Sn–O bond cleavage in Sn(OH)3-OSn(OH)3 (a cluster model of SnO2) by H3PO4 in aqueous solution, plus 3 explicit H2O, etchant conc. 1 M, route beginning with attachment of the incoming group to the metal by r2SCAN-D4/SMD//B3LYP-D4 (remark: this method missed its lab check; the metal has fewer neighbors than in many solids, so may react far more easily than its film; the metal may hold too few waters; ωB97M-V's barriers on metals are below measured ones; forms with a further bridge, which can be much lower, were left out) -> Gibbs free energy of activation ΔG‡ at 25 °C for the greatest climb from the reactants or any previously reached minimum 47.9 kJ/mol, log10 of the Eyring rate constant per bond (s⁻¹) at 25 °C and 1 M etchant 4.4
amorphous indium zinc oxide with an atomic In:Zn ratio of 1:2, O atom (bonded to 2 In and 2 Zn; 2.93 Å from the defect) at an O vacancy (charge +2; the missing O was bonded to 2 In and 2 Zn; nearest metals Zn at 2.2 Å, In at 2.5 Å, In at 2.6 Å, Zn at 2.7 Å and Zn at 3.1 Å) by HSE06 on r2SCAN geometries (remark: such values missed their lab check; a learned potential made the glass) -> ¹⁷O quadrupole coupling constant (C_Q) 1.84 MHz
hafnium orthosilicate (HfSiO4) in I41/amd, No. 141, Ni_Hf, charge -1, spin 3/2, about Cs symmetry, nucleus: O with 1 Si at 1.63 Å, 1 Ni at 2.10 Å and 1 Hf at 2.21 Å, 2.1 Å from the atom with the most spin, mean of 2 alike by PBEsol on HSE06 geometries -> ¹⁷O A_iso -28.5 MHz, axial component of the ¹⁷O hyperfine tensor, (A∥ − A_iso)/2 -5.95 MHz, Voronoi spin population of the atom 0.108 electrons
amorphous In-Zn oxide (In:Zn = 2:1), O atom (bonded to 2 In and 2 Zn at 1.95 to 2.42 Å), defect-free, quenched sample 3 by HSE06 on r2SCAN geometries (remark: such values missed their lab check; a learned potential made the glass; the sign means little, as η is near 1) -> ¹⁷O quadrupole coupling constant (C_Q) 1.79 MHz
gas-phase proton-transfer reaction RuOF4 + CH3OH → RuO(CH3O)F3 + HF by transition-state theory with Eckart tunneling on r2SCAN-D4//ωB97X-D3(BJ) (remark: the same calculation in ωB97M-V missed its lab check on rates; overstated, as the saddle lies below the reactants) -> log10 of the high-pressure-limit rate constant (cm³ molecule⁻¹ s⁻¹) at 100 °C -11.0, log10 of the high-pressure-limit rate constant (cm³ molecule⁻¹ s⁻¹) at 200 °C -11.7, log10 of the high-pressure-limit rate constant (cm³ molecule⁻¹ s⁻¹) at 300 °C -12.0, log10 of the high-pressure-limit rate constant (cm³ molecule⁻¹ s⁻¹) at 400 °C -12.3
interstitial hydrogen impurity just beneath the (111) face of rhodium, 1.8 × 10¹⁴ H atoms/cm², most stable position in the 2.15–4.3 Å depth range by r2SCAN+rVV10 on rescaled rev-vdW-DF2 geometries (remark: the slab may have a lower magnetic state) -> absorption energy of H relative to ½ H2(g) (negative = exothermic) 0.30 eV
Hf0.5Zr0.5O2/SiO2 bilayer on (001) silicon, Si dangling bond (backed by two Si and one O) (charge -1; 0.1 Å into the Si from the Si/SiO2 interface at the channel's lower face; nearest its centre are Si at 0.0 Å, O at 1.7 Å and Si at 2.4 Å) in a stack by PBEsol on HSE06 geometries (remark: atoms' shifts narrowly missed their lab check; one small model of the interface) -> O 1s ΔBE due to the defect (initial state, single atom, r = 4.4 Å from the defect centre) -0.24 eV
Al/Ru-terminated RuAl(110) with adsorbed CH2C(C)CH by optB88-vdW//rev-vdW-DF2 (remark: the same calculation in rev-vdW-DF2 missed its lab check) -> formation energy with CH4(g) and H2(g) as reference states 4.74 eV
vacuum-separated Hf0.5Zr0.5O2 (101) slab containing 8 cation planes and constructed from the nonpolar orthorhombic structure (space group Pbcn), 2 H2O adsorbed on each side of the slab per 41 Å² cell, Hf and Zr on alternating planes, indexed to a 4.9 × 5.7 × 5.2 Å bulk cell by r2SCAN+rVV10 (remark: not checked against measurements; it may have no barrier to the lower form; sensitive to the arrangement of H; only metastable) -> average cation–OH bond length for OH coordinated to 3 cations on the lower-vacuum-level face 2.30 Å, mean Bader charge on OH coordinated to 3 cations on the lower-vacuum-level side -0.70 e
wurtzite GaN in P63mc, Mg on Ga's site next to Mn on Ga's site, in its lowest form at each charge by DD-r2SCAN (remark: not checked against measurements) -> relaxation volume ΔV_rel of the 0 charge state 2.4 Å3, biaxial strain coefficient of the formation energy, (001) plane, tensile strain positive, charge state q = 0 -101 meV/%, dE_f/dε for uniaxial stress ∥ [100] (ε > 0 in tension, q = 0, min. over orientations) -73 meV/%, strain sensitivity of the defect formation energy under [100] uniaxial tensile stress, signed maximum over orientations (q = 0) -14 meV/%
H2O(ads) → OH(ads) + H(ads) on Mo(110) at a Cl precoverage of 5.3 nm⁻², surface cell area 1.12 nm² by harmonic transition-state theory on RPBE//rev-vdW-DF2 (remark: any barrier to entering the layer is left out) -> base-10 logarithm of the reaction probability per incident gas molecule at 300 °C, if not blocked by the layer -9.4
α-cristobalite SiO2(101) surface with 4.9 single silanol groups per nm², band of the Al-O stretch of O bonded to Al and Hf (mixed with the Hf-O stretch of OH bonded to Hf; one mode per cell) at the reacting site after the step Hf-O-H* + AlMe3 → Hf-O-AlMe2* + CH4 (earlier: HfCl4 binds at O-H and loses Cl as HCl, then H2O replaces the grafted group's Cl with OH, releasing HCl (three times)), cell area 1.6 nm² by rev-vdW-DF2 (remark: not checked against measurements; the product may have lower forms; less sure, as it couples to atoms that were held) -> infrared intensity per cell for polarization perpendicular to the surface 6.2 km/mol
amorphous indium gallium zinc oxide with an atomic ratio of In:Ga:Zn = 2:1:2, O atom (bonded to 2 In, 1 Ga and 1 Zn; 3.36 Å from the defect) at interstitial H (charge +1; as a hydroxyl; nearest metals Ga at 2.4 Å, Zn at 2.4 Å, Ga at 2.9 Å, Zn at 3.0 Å and In at 3.3 Å) by r2SCAN (remark: such values missed their lab check; a learned potential made the glass) -> ¹⁷O quadrupole coupling constant (C_Q) -2.49 MHz, quadrupolar asymmetry 0.50
dissociation of adsorbed SiH3CH3 into adsorbed CH3 and SiH3 on the Ni/Si-terminated NiSi(111) surface bearing 6.9 Cl atoms per nm², surface cell area 1.16 nm² by RPBE//rev-vdW-DF2 (remark: not checked against measurements; the layer rearranges into a higher form than its reference, and a lower one may exist) -> ΔE_rxn (species adsorbed separately) 0.23 eV
amorphous gallium zinc oxide with an atomic Ga:Zn ratio of 5:1, O atom (bonded to 3 Ga; to 3 Ga and 1 Zn without the defect; 3.18 Å from the defect) at interstitial H (charge -1; as a hydroxyl; nearest metals Ga at 2.4 Å, Ga at 2.5 Å, Ga at 2.6 Å, Ga at 3.1 Å and Ga at 3.2 Å) by LAK on r2SCAN geometries (remark: such values missed their lab check; a learned potential made the glass; metals trap two of the electrons; includes a lasting rearrangement of the glass) -> ¹⁷O quadrupole coupling constant (C_Q) 4.22 MHz
4H-carborundum, Au_i, 4H polytype, charge +2, spin 1/2, about Cs symmetry, nucleus: Au with 4 C at 2.04 to 2.38 Å and 1 Si at 2.31 Å, part of the defect, 2.1 Å from the atom with the most spin by HSE06 -> Voronoi spin population of the atom 0.167 electrons, integrated p spin density inside the atomic PAW sphere 0.086 electrons, d-orbital spin population in the atom's PAW sphere 0.074 electrons
α-Ga2O3 (R-3c) doped with Ce on 1.56% of the Ga sites (6.5×10²⁰ cm⁻³), neutral dopants arranged periodically, fixed undoped r2SCAN cell, without spin-orbit interaction by TASK on r2SCAN geometries (remark: not checked against measurements; dopant states pin the Fermi level, so the carrier count is an estimate) -> mean energy of the second-lowest majority-spin Ce f level in the conduction band (above the valence band edge) 6.05 eV, bottom of the second-lowest majority-spin Ce f level in the conduction band (above the valence band edge) 5.86 eV, top of the second-lowest majority-spin Ce f level in the conduction band (above the valence band edge) 6.21 eV, filling of the second-lowest majority-spin Ce f level in the conduction band 0.0 %, share on Ce of the second-lowest majority-spin Ce f level in the conduction band 90 %
am-InGaZnO4 with a surface OH concentration of 6.9 per nm², O atom (in C2H7GaNO; bonded to H and Ga; accepting an H bond from O) of the adsorbed product of the step O-Ga(NMe2)2* + H2O → O-Ga(NMe2)(OH)* + HNMe2 (earlier: Ga(NMe2)3 monomer binds at O-H and loses NMe2 as HNMe2), adsorbed at an areal density of 0.86/nm² by HSE06 ΔSCF on r2SCAN+rVV10 geometries (remark: its lab check passed, but had no case like this; one small patch, and a learned potential made the glass; the surface is metastable, as it has a lower form; the product may have lower forms) -> O 1s core ionization energy (relative to the vacuum level of the surface with no adsorbate, calibrated using one experimental peak) 536.85 eV, O 1s CLS relative to the substrate component 2.31 eV
amorphous GeSe network, reaction Ge-Se + H2O → Ge-OH + H-Se of one molecule with one Ge-Se bond, at one 2.47 Å bond picked as typical, with the attacked Ge bonded to 2 Se and 2 Ge, and the leaving Se to 3 Ge at angles of 111° and 116° to the bond by transition-state theory on r2SCAN+rVV10 (remark: not checked against measurements; a learned potential made the glass; no tunnelling or back reaction) -> log10 prefactor (s⁻¹, incl. ZPE term, 900 °C) 13.5
Si(110), with one H on each top Si atom, ordered monolayer of the alkene C20H40 (Si-H* + R-CH=CH2 → Si-CH2CH2R*, R = octadecyl) by r2SCAN+rVV10 on rev-vdW-DF2 geometries (remark: this kind of calculation missed its lab check) -> most favorable packing density by energy per molecule (3.19 or 4.79) 4.79 molecules/nm²
hydroxylated α-Al2O3(0001) surface with 15.3 bridging OH groups per nm², C atom (in a molecule with no bond to the surface; bonded to 2 H, N and C; one of 4 alike) of intact adsorbed Hf(NEtMe)4, adsorbed at an areal density of 0.73/nm² by r2SCAN ΔSCF on r2SCAN+rVV10 geometries (remark: not checked against measurements) -> C 1s chemical shift referenced to the carbon atom bonded to 2 H, N and C in the free tetrakis(ethylmethylamido)hafnium molecule -0.73 eV, initial-state component of the C 1s CLS relative to C bonded to 2 H, N and C in gaseous TEMAH 0.13 eV, C 1s final-state shift ΔEfs, referenced to C bonded to 2 H, N and C in the free Hf(NEtMe)4 molecule -0.86 eV
Mo3Al in Pm-3n, Mn migration by the vacancy mechanism, on Mo's site, paired with a vacancy of Mo, rich limits set by the pure elements or spontaneous vacancies, ignoring other compounds by RPBE on r2SCAN geometries (remark: the same calculation in r2SCAN missed its lab check; an upper bound; diffusion in real samples may be far faster) -> Ea for diffusion, equilibrium cv, Mo-rich 5.83 eV, Ea for diffusion, equilibrium cv, Al-rich 5.53 eV
interstitial H at the Σ5 (310)[001] symmetric tilt grain boundary in rock-salt TiN, area per solute atom of 0.57 nm² by RPBE (remark: not checked against measurements) -> E_seg,min (bulk interstitial reference in TiN, negative = bound) -2.32 eV
Si3H8(ads) → SiH3SiHSiH3(ads) + H(ads) on Mo3Si(110) (Si termination, F precoverage 14.8 nm⁻²), surface cell area 1.35 nm² by harmonic transition-state theory on RPBE//rev-vdW-DF2 (remark: the surface itself rearranges; the layer rearranges into a lower form than its reference; it may split as it lands; counts from the reactant's rearranged layer; may include a further rebuilding of the surface; the reactant is unbound in this method, so this means little) -> decadic logarithm of the forward rate coefficient in s⁻¹ at 200 °C -12.9, decadic logarithm of the forward rate coefficient in s⁻¹ at 300 °C -8.8, decadic logarithm of the forward rate coefficient in s⁻¹ at 400 °C -5.9